According to hybrid DFT (HSE06), Mn2CrCGe [I4/mcm] has a magnetization M of 1.54 Bohr magnetons per atom.
At the DFT (r2SCAN) level, the (112̄0) surface of InAl₂ [#164] (6.0 Å film) shows a surface formation energy of 0.53 J m⁻².
According to BEEF-vdW, the (100) surface of Co₂PtNi₄ [#44] (5.1 Å film) has a magnetization M of 1.00 Bohr magnetons per atom.
According to optPBE-vdW, neutral Cu on the Pd site in Pd₂CuIn₄ [#166] (28-atom cell) has a mean density of states in a window of roughly ±0.4 eV centred on EF of 0.423 states/eV per atom.
At the r²SCAN+rVV10 level, neutral Mo on the Se site (site 1 of 4) in TaMoS₂Se₂ [#156] (36-atom cell) shows a mean density of states in a window of roughly ±0.4 eV centred on EF of 0.451 states/eV per atom.
At the r²SCAN+rVV10 level, Ir on the Co site in L21 Co₂FeAl (1 in 16) shows a mean density of states in a window of roughly ±0.4 eV centred on EF of 0.328 states/eV per atom, a DOS spin polarization near EF of 10.89 %, a total magnetization of the cell of 40.14 Bohr magnetons and a largest single-site spin moment (m_max) of 2.981 Bohr magnetons.
At the r²SCAN+rVV10 level, a neutral Sb interstitial in B4P3Sb [Amm2] (64-atom cell) (remark: doubtful: the moment doesn't fit the electron count, so bands are partly filled on this k-mesh) shows a total magnetization of the cell of 0.750 Bohr magnetons and a largest single-site spin moment (m_max) of 0.124 Bohr magnetons.
At the rVV10 level, Bi substituting for Hf in HfTe3 [P21/m] (1 in 8) shows a ΔE_sub of 2.77 eV.